zinc blende Al0.67Sc0.33N with Lu on 16.7% of the cation sites, stress-free, one quasi-random Al24Sc16Lu8N48 cell; DFT-LDA (remark: not checked against measurements); cell length a 4.608 Å
gas-phase reaction SeCl(OMe) → SeCl + OMe; r²SCAN-D4//PBE0-D3(BJ) (remark: not checked against measurements); bond dissociation enthalpy, ΔH_298 213.5 kJ/mol
SiO2 on Si0.75Ge0.25(001) strained to Si, interstitial H (charge +1; 3.8 Å into the Si0.75Ge0.25 from the interface; nearest its centre are H at 0.0 Å, Si at 1.6 Å and Si at 1.6 Å) in a stack; PBEsol on HSE06 geometries (remark: atoms' shifts narrowly missed their lab check; one small model of the interface; the alloy is an ordered stand-in); initial-state Si 2p XPS shift produced by the defect at a single atomic site 3.7 Å from its center 0.38 eV; initial-state Si 2p XPS shift produced by the defect at a single atomic site 3.8 Å from its center 0.37 eV; initial-state O 1s XPS shift produced by the defect at a single atomic site 3.8 Å from its center 0.39 eV; mean initial-state Si 2p core-electron binding energy shift (ΔCEBE) induced by the defect on 3 atoms lying 3.9 Å from its centre 0.34 eV; initial-state Ge 2p XPS shift produced by the defect at a single atomic site 4.0 Å from its center 0.31 eV; initial-state Si 2p XPS shift produced by the defect at a single atomic site 4.1 Å from its center 0.31 eV
ferroelectric LiNbO3 (R3c), interstitial Mo; r²SCAN with HSE06 band edges (remark: a lower state may be missing; less sure for a partly filled d or f shell; an unsure finite-size correction; a charge may not be stable; the host's gap is unsure; the guest may have taken a host atom's site); (5+/6+) level relative to the valence band maximum 2.69 eV; (5+/6+) level's depth below the conduction band minimum 2.34 eV; (4+/5+) level relative to the valence band maximum 2.89 eV; (4+/5+) level's depth below the conduction band minimum 2.14 eV
step in which adsorbed CH3C(O)CHCHC(CC)CC and adsorbed O react to give adsorbed CH2C(O)CHCHC(CC)CC and adsorbed OH on Ru(10-11); harmonic transition-state theory on r²SCAN+rVV10//rev-vdW-DF2 (remark: the same calculation in rev-vdW-DF2 missed its lab check on barriers; the barrier may be too low, as DFT didn't follow the whole path; the barrier may be far too high, as the path may not begin at the reactant's lowest pose); 200 °C forward rate constant per site at unit coverages, log10(k/s⁻¹) -0.9; 300 °C forward rate constant per site at unit coverages, log10(k/s⁻¹) 1.5; 400 °C forward rate constant per site at unit coverages, log10(k/s⁻¹) 3.1; log10 of the site-normalized backward rate constant in s⁻¹ at unit coverages, 300 °C 1.5
gaseous ZnEt(NMe3), name: ethyl(trimethylamine)zinc; ωB97M-V//ωB97X-D3(BJ) (remark: not checked against measurements); adiabatic ionisation energy 4.63 eV
CH4 adsorbed on single-layer MoS2 without a substrate, adsorbed without dissociation, 0.72/nm²; RPA@PBEsol//r²SCAN+rVV10 (remark: not checked against measurements); ΔE_ads (negative means binding) -0.09 eV
clean (-111)-oriented monoclinic ZrO2 surface, surface Zr atom (bonded to 6 O, and to O of the adsorbate; 0.8 Å below the adsorbate-free surface's top heavy atom; one of 2 alike) beside intact adsorbed HCOOH, 0.75 nm⁻² coverage; HSE06 ΔSCF on r²SCAN+rVV10 geometries (remark: its lab check passed, but had no case like this; its calibration, in a metal, may not carry over; at best metastable, as a reacted form is lower; less sure for a transition metal in a compound); Zr 3d5/2 XPS peak position on a binding-energy scale zeroed at the adsorbate-free surface's vacuum level and calibrated with one measured line 186.68 eV
Zr(NMe2)4 adsorbed on bare anatase TiO2(101), coverage 0.52 per nm², intact; r²SCAN+rVV10 (remark: not checked against measurements; partly dissociated, with a bond stretched by over 18%); ΔE_ads (negative means binding) -3.77 eV
ZrSi2 (zirconium silicide) (Cmcm), (110) face, outer planes as cut: Zr/Si/Si/Si at depths of 0.0/0.5/1.2/1.6 Å, axes: 3.7 × 14.8 × 3.7 Å; RPBE//rev-vdW-DF2 (remark: not checked against measurements); surface energy γ 1.6 J/m²
low-density amorphous structure of InGaZnO4 at 5.53 grams per cubic centimetre, O atom (bonded to 1 Ga and 2 Zn at 1.81 to 1.95 Å), pristine structure from quench run 6; r2SCAN meta-GGA (remark: such values missed their lab check; a learned potential made the glass); ¹⁷O quadrupole coupling C_Q (eQV_zz/h) 4.28 MHz; EFG tensor asymmetry 0.49
diamond cubic Si (Fd-3m), pair made of C at a substitutional site and an interstitial H atom, charge +1, C3v symmetry, local vibrational mode: the 3rd highest of 4, 2-fold degenerate; r2SCAN meta-GGA; harmonic wavenumber 612 cm-1; harmonic frequency calculated in the 64-atom host supercell 611 cm-1; ω_harm (defect H → D) 565 cm-1; harmonic frequency with ¹³C substituted for ¹²C at the defect C atom 596 cm-1